Computed values

| Crystal | Symmetry | Functional | Result | observed |
|---|---|---|---|---|
| SrNi6Al6TiO18 | R-3 | r2SCAN+U | theoretical density 5.10 g/cc | - |
| TiBr₂ (titanium bromide) | P6₃/mmc, #194 | optB86b-vdW | theoretical density 5.08 g/cc; decomposition energy ΔEd (compound minus competing phases) 20 meV atom⁻¹ | TiBr2 (CdI2 type, P-3m1): density 4.66 g/cm³ (X-ray diffraction) |
| Rb-K-Cd-Sn compound RbKCdSn | Pmmn, #59 | r2SCAN meta-GGA | theoretical density 3.69 g/cc; decomposition energy ΔEd (compound minus competing phases) 4 meV atom⁻¹; cohesive energy 1.76 eV per atom | - |
| Na₃F₂ (sodium fluoride) | R3̄m, #166 | r2SCAN meta-GGA | theoretical density 2.18 g/cc; decomposition energy ΔEd (compound minus competing phases) 69 meV atom⁻¹; cohesive energy 3.29 eV per atom; DOS at EF 0.08 per eV per atom | - |
| BaSr₂Ta₂Si₂N₈ | Pca2₁, #29 | r2SCAN meta-GGA | theoretical density 5.77 g/cc; decomposition energy ΔEd (compound minus competing phases) 9 meV atom⁻¹; cohesive energy 5.96 eV per atom | - |
| HP-Bi₂O₃ | - | r2SCAN meta-GGA | theoretical density 9.64 g/cc; decomposition energy ΔEd (compound minus competing phases) 35 meV atom⁻¹; cohesive energy 3.87 eV per atom | Bi2O3 (P21/c): cohesive energy 3.61 eV per atom (heats of formation); Bi2O3 (monoclinic, P21/c): density 9200 kg/m³, or 9.2 g/cm³ |
| Mg₂SeS | Pna2₁, #33 | r2SCAN meta-GGA | theoretical density 2.71 g/cc; decomposition energy ΔEd (compound minus competing phases) 14 meV atom⁻¹; cohesive energy 3.79 eV per atom | - |
| LiIn₂Al₃S₈ (lithium indium aluminum sulfide) | Imm2, #44 | r2SCAN+rVV10 | theoretical density 3.48 g/cc; decomposition energy ΔEd (compound minus competing phases) 38 meV atom⁻¹; cohesive energy 4.17 eV per atom | - |
| Zn₇NiO₈ (zinc nickel oxide) | R3m, #160 | r2SCAN+U | theoretical density 5.67 g/cc; decomposition energy ΔEd (compound minus competing phases) 54 meV atom⁻¹ | - |
| Tm₂B₅C | Pmc2₁, #26 | DFT (PBEsol) | theoretical density 7.99 g/cc; decomposition energy ΔEd (compound minus competing phases) 85 meV atom⁻¹; DOS at EF 0.25 per eV per atom | - |
| InGaSe₂ (indium gallium selenide) | P6̄m2, #187 | r2SCAN+rVV10 | theoretical density 5.27 g/cc; decomposition energy ΔEd (compound minus competing phases) 20 meV atom⁻¹; cohesive energy 3.42 eV per atom | - |
| MgTe | R-3m | r2SCAN+rVV10 | theoretical density 4.85 g/cc; decomposition energy ΔEd (compound minus competing phases) 24 meV atom⁻¹; cohesive energy 3.16 eV per atom | MgTe (phase not stated): cohesive energy 2.86 eV per atom (heats of formation); MgTe (wurtzite, P63mc): density 3.85 g/cm³ |
| CdP₂ (cadmium phosphide) | I4₁22, #98 | r2SCAN+rVV10 | theoretical density 4.38 g/cc; decomposition energy ΔEd (compound minus competing phases) 10 meV atom⁻¹; cohesive energy 2.97 eV per atom | CdP2 (tetragonal): density 4.19 g/cm³ |
| K₂YScO₄ (potassium yttrium scandium oxide) | R3̄m, #166 | r2SCAN meta-GGA | theoretical density 3.86 g/cc; decomposition energy ΔEd (compound minus competing phases) 33 meV atom⁻¹; cohesive energy 5.63 eV per atom | - |
| Nb₄Be₂C₅ (niobium beryllium carbide) | P3̄m1, #164 | r2SCAN meta-GGA | theoretical density 6.72 g/cc; decomposition energy ΔEd (compound minus competing phases) 25 meV atom⁻¹; cohesive energy 7.01 eV per atom; DOS at EF 0.21 per eV per atom | - |
| Nb₂FeCoSnSb | R3m, #160 | r2SCAN+rVV10 | theoretical density 8.70 g/cc; cohesive energy 5.25 eV per atom | - |
| V₂O₃F | P4/m, #83 | r2SCAN+U | theoretical density 3.66 g/cc; decomposition energy ΔEd (compound minus competing phases) 53 meV atom⁻¹ | V2O3F (rutile, P42/mnm): density 4.57 g/cm³ (X-ray density, X-ray cell) |
| SrHg3B4O10 | P1 | r2SCAN meta-GGA | theoretical density 5.97 g/cc; decomposition energy ΔEd (compound minus competing phases) 91 meV atom⁻¹; cohesive energy 5.06 eV per atom | - |
| BiPdSbO₆ | P312, #149 | vdW-DF-cx | theoretical density 7.44 g/cc; decomposition energy ΔEd (compound minus competing phases) -1 meV atom⁻¹ | - |
| HgHfF₆ (mercury hafnium fluoride) | R3̄, #148 | r2SCAN meta-GGA | theoretical density 6.30 g/cc; decomposition energy ΔEd (compound minus competing phases) 44 meV atom⁻¹; cohesive energy 4.62 eV per atom | - |
| V₁₅F₃₂ (vanadium fluoride) | P1̄, #2 | r2SCAN meta-GGA | theoretical density 4.28 g/cc; decomposition energy ΔEd (compound minus competing phases) 23 meV atom⁻¹; cohesive energy 5.15 eV per atom | - |
| TiTa13C7 | P3 | r2SCAN meta-GGA | theoretical density 14.29 g/cc; decomposition energy ΔEd (compound minus competing phases) -3 meV atom⁻¹; cohesive energy 8.39 eV per atom; DOS at EF 0.149 per eV per atom | - |
| 3R-AgCoO₂ | - | r2SCAN+U | theoretical density 7.57 g/cc; decomposition energy ΔEd (compound minus competing phases) -84 meV atom⁻¹ | - |
| Rb₆PdGe₂S₈ | C2/m, #12 | rev-vdW-DF2 | theoretical density 3.32 g/cc; decomposition energy ΔEd (compound minus competing phases) 13 meV atom⁻¹ | - |